Computed values

- chalcopyrite CuBSe2 in I-42d, No. 122, Ti_{Cu} defect, 1 out of 8: RS-DDH (remark: doubtful: the moment doesn't fit the electron count, so bands are partly filled on this k-mesh) computed largest energy gap near the Fermi level 0.899 eV, computed E_gap (HOMO-LUMO) 0.000 eV, M_tot per cell 2.75 μ_B, maximum site-projected spin moment 1.662 μ_B
- NbSn2PtTe8 (niobium tin platinum telluride) in P2/m, No. 10: HSE06+D3(BJ) average DOS within approximately ±0.4 eV of the Fermi level 0.367 states/eV per atom
- Ag7AuGe2Sb in Cm, No. 8: DFT-r2SCAN mass density 10.09 g/cm³, mean nearest-neighbor separation 2.853 angstrom, unit-cell parameter a 15.20 angstrom, lattice constant b 4.147 angstrom, unit-cell edge length c 6.677 angstrom, β (conventional cell) 107.5 deg
- SrPbTi2O6 (strontium lead titanium oxide) in C2/m, No. 12: DFT-HSE06 computed largest energy gap near the Fermi level 3.969 eV, computed E_gap (HOMO-LUMO) 3.969 eV [experiment: Pb0.5Sr0.5TiO3 (alloy): optical gap 3.55 eV (film)]